First-principles data

In3GaAs4 [P1], neutral As-on-In antisite (site 3 of 3), 32-atom cell, from the pure elements
functional: SevenNet-0 (machine-learned potential)
defect formation energy: 1.0 eV

MgZnCl4 [P2/m], sheet, 1 layer
functional: PBE+D3(BJ)
ionization energy: 7.9 eV

InAl$_{2}$Sb$_{3}$ [I$\bar{4}$m2, no. 119], neutral antisite Sb on the Al sublattice, 30-site supercell
functional: HSE06
remark: doubtful
calculated widest gap near the Fermi level: 0.839 eV

cattierite (CoS$_{2}$), Se on the S site, dopant: Se, 6.25%
functional: optB88-vdW
density of states within about 0.4 eV of the Fermi level: 0.570 states/eV per atom
spin polarisation near the Fermi level: 22.08 %
largest spin moment on one atom: 0.795 μB